Sb3Se4 [#166], isolated sheet, layer count 2 by LDA -> cleavage energy 0.33 J/m2
Pd3Ni3C2 [#5] by GGA-PBEsol -> energy of formation 0.11 eV/atom
MgScNi [P-62m] by MACE-MPA-0 (machine-learned potential) -> bulk modulus 76 GPa
SrHfO3 [R-3] by GW (G₀W₀@PBEsol) -> theoretical widest gap near the Fermi level 6.037 eV, theoretical gap between filled and empty levels 6.037 eV; vs experimental value: SrHfO3 (cubic perovskite, Pm-3m): band gap = 6.1 eV
SnVHf2Se8 [#10], isolated sheet, thickness 1 layer by GAM (remark: not the ground state) -> work function 5.59 eV
GaHfF5 [#15], substitutional tantalum on the hafnium site, 1 in every 4 substituted by DD-RSH-CAM (remark: doubtful: differences from other cells or methods may come from unequal k-meshes, smearings or other settings) -> largest spin moment on one atom 0.477 μB
Ni2TaP2 [#164] by GGA-PBEsol (remark: without LO-TO splitting) -> top optical phonon 420 cm-1
AlTlLi2Se4 [#82], neutral lithium monovacancy (site 2 of 2), supercell size: 32 atoms, reference: pure elements by SOGGA (remark: doubtful: it includes the strain energy of another functional's geometry) -> defect formation energy 3.25 eV